Task: estimate the r²SCAN with hybrid band edges result for amorphous Ge0.9Si0.1O1.71N0.19 on GaN (remark: a learned potential made the glass).
Answer: valence band step from Ge0.9Si0.1O1.71N0.19 to GaN 1.929 eV

Q: What does r²SCAN with hybrid band edges give for an amorphous Zr0.7Y0.3O1.85/GaN stack (remark: a learned potential made the glass)?
A: The valence band step from Zr0.7Y0.3O1.85 to GaN is 1.05 eV.

Q: What does r²SCAN with hybrid band edges give for an amorphous Si2Ta2O9/GaN stack (remark: a learned potential made the glass)?
A: The valence band step from Si2Ta2O9 to GaN is 1.735 eV.

Q: What does r²SCAN with HSE06 band edges give for amorphous ZrO2 with a TcSi3 metal gate (remark: a learned potential made the glass; doubtful)?
A: The barrier height ΦBp is 4.028 eV.

Task: estimate the r²SCAN with hybrid band edges result for an amorphous Be2La2O5/GaN stack (remark: a learned potential made the glass).
Answer: valence band step from Be2La2O5 to GaN 0.887 eV

Task: estimate the r²SCAN with hybrid band edges result for amorphous Hf1O1.22N0.52 on GaN (remark: a learned potential made the glass).
Answer: valence band step from Hf1O1.22N0.52 to GaN 0.183 eV

Q: What does r²SCAN+rVV10 with HSE06 band edges give for a L12 TmIn3(100) contact on cubic Bi4Si3O12(100) (remark: this method failed a lab check: a barrier's change between two metals on one substrate; 4f levels left out)?
A: The barrier height ΦBp is 2.58 eV.

Task: estimate the r²SCAN with hybrid band edges result for an amorphous Al0.7Sc0.3O1.29N0.14/GaN stack (remark: a learned potential made the glass).
Answer: valence band step from Al0.7Sc0.3O1.29N0.14 to GaN 0.792 eV